Computed values

| crystal | system | theory | remark | Gibbs energy of the product complex relative to the separated reactants (25 °C) [kJ/mol] |
|---|---|---|---|---|
| wet-etch step in which H2SO4 in water breaks the Ga-As bond of the GaAs cluster model Ga(OH)2(H2O)-AsH2 | with 3 extra waters treated explicitly, 1 mol L⁻¹ preassembled etchant, metal first coordinates the incoming group | ωB97M-V/SMD//B3LYP-D4 | this method missed its lab check; includes the metal's uptake of water; the metal may hold too few waters | -54.0 |
| H3PO4-assisted hydrolysis of the Ge–Ge bond in the germanium cluster model Ge(GeH3)3-GeH3 in aqueous solution | explicit solvation by 3 extra waters, 1 molar etchant, direct channel, not via an adduct | PBE0-D3(BJ)/SMD//B3LYP-D4 | this method missed its lab check; a structure keeps a stray imaginary mode | 67.4 |
| the aqueous cleavage of the Ge-Ge bond of Ge(OH)3-GeH3 (a cluster model of germanium) by OH⁻ with N(CH3)4⁺ | 3 further explicit waters, etchant at 1 mol/L, its parts already together, associative path | ωB97M-V/C-PCM//B3LYP-D4 | this method missed its lab check | -5.7 |
| Si–Si bond scission by OH⁻ in water for the silicon model cluster SiH(SiH3)2–SiH3 | 2 additional explicit water molecules, 1 M etchant, associative mechanism | ωB97M-V/C-PCM//B3LYP-D4 | this method missed its lab check | -67.9 |
| aqueous reaction of the HF2⁻ ion with Sn(OH)3-NHSn(OH)3 (a model cluster for the oxidised surface of tin nitride) that breaks the Sn–N bond | extra explicit waters: 3, etchant: 1 M, path: new group binds to the metal first | ωB97M-V/SMD//B3LYP-D4 | this method missed its lab check; includes the metal's uptake of water; the metal may hold too few waters; forms with a further bridge, which can be much lower, were left out | -176.6 |
| Si–Si bond cleavage in the silicon cluster model SiH2(OH)-SiH3 by OH⁻ in the presence of N(CH3)4⁺ in aqueous solution | extra explicit H2O: 3, etchant: 1 mol/L, preassociated, mechanism: associative | PBE0-D3(BJ)/SMD//B3LYP-D4 | this method missed its lab check | -98.6 |
| wet-etch step in which HF in water breaks the Si-O bond of the SiO2 cluster model SiF3-OSi(OH)F2 | 3 additional explicit water molecules, 1 M etchant, associative mechanism | r²SCAN-D4/SMD//B3LYP-D4 | this method missed its lab check | -3.0 |
| H3O⁺-assisted Si–O bond scission of Si(OH)3-OH by aqueous HF | extra explicit H2O: 3, etchant: 1 mol/L, preassociated, mechanism: associative | r²SCAN-D4/SMD//B3LYP-D4 | this method missed its lab check | -8.2 |
| aqueous cleavage of the Si-Ge bond of SiH-Ge at a corner of a ten-atom cage cut from silicon and capped with H, as on a (111) face, with Si elsewhere (a cluster model of SiGe) by F⁻ | 3 additional explicit water molecules, 1 M etchant, associative mechanism | ωB97M-V/C-PCM//B3LYP-D4 | this method missed its lab check | 10.2 |